First-principles data

Task: estimate the r2SCAN+U result for Ca$_{2}$CoScO$_{6}$ [P2$_{1}$/c].
Answer: mean Bader charge (Ca) 1.60 e, mean Bader charge (Co) 1.83 e, mean Bader charge (Sc) 2.05 e and mean Bader charge (O) -1.18 e

Task: estimate the DFT (r2SCAN) result for CsV2AsO8 [P-3].
Answer: mean Bader charge (Cs) 0.92 e, mean Bader charge (V) 2.28 e, mean Bader charge (As) 3.00 e and mean Bader charge (O) -1.06 e

Task: estimate the DFT (r2SCAN) result for Cu$_{4}$SnS$_{4}$ [P2$_{1}$/c].
Answer: mean Bader charge (Cu) 0.50 e, mean Bader charge (Sn) 1.47 e and mean Bader charge (S) -0.87 e

Q: What does DFT (r2SCAN) give for La3ScAl8 [P3m1]?
A: The mean Bader charge (La) is 1.06 e, the mean Bader charge (Sc) is 1.38 e and the mean Bader charge (Al) is -0.57 e.

Q: What does DFT (r2SCAN) give for Mn$_{13}$Ge$_{2}$ [P$\bar{1}$]?
A: The mean Bader charge (Mn) is 0.14 e and the mean Bader charge (Ge) is -0.90 e.

Q: What does DFT (r2SCAN) give for Pd$_{15}$ZnBi$_{4}$ [P4/mmm]?
A: The mean Bader charge (Pd) is -0.22 e, the mean Bader charge (Zn) is 0.53 e and the mean Bader charge (Bi) is 0.69 e.

Task: estimate the DFT (r2SCAN) result for Na$_{2}$Cr$_{2}$TiS$_{6}$ [C2/m].
Answer: mean Bader charge (Na) 0.86 e, mean Bader charge (Cr) 1.42 e, mean Bader charge (Ti) 1.91 e and mean Bader charge (S) -1.08 e

Q: What does DFT (r2SCAN) give for MgCoPt$_{2}$ [P4/mmm]?
A: The mean Bader charge (Mg) is 1.61 e, the mean Bader charge (Co) is 0.62 e and the mean Bader charge (Pt) is -1.12 e.

Task: estimate the DFT (r2SCAN) result for La$_{2}$Ni$_{6}$Al [P$\bar{3}$m1].
Answer: mean Bader charge (La) 1.27 e, mean Bader charge (Ni) -0.65 e and mean Bader charge (Al) 1.38 e

Q: What does r2SCAN+U give for cubic Cr$_{3}$B$_{7}$O$_{13}$Cl?
A: The mean Bader charge (Cr) is 1.52 e, the mean Bader charge (B) is 2.43 e, the mean Bader charge (O) is -1.60 e and the mean Bader charge (Cl) is -0.83 e.

Q: What does DFT (r2SCAN) give for TaAuZn2 [P4/mmm]?
A: The mean Bader charge (Ta) is 0.52 e, the mean Bader charge (Au) is -0.55 e and the mean Bader charge (Zn) is 0.02 e.

Task: estimate the DFT (r2SCAN) result for Cu$_{6}$ZnIn [Pmm2].
Answer: mean Bader charge (Cu) -0.10 e, mean Bader charge (Zn) 0.23 e and mean Bader charge (In) 0.37 e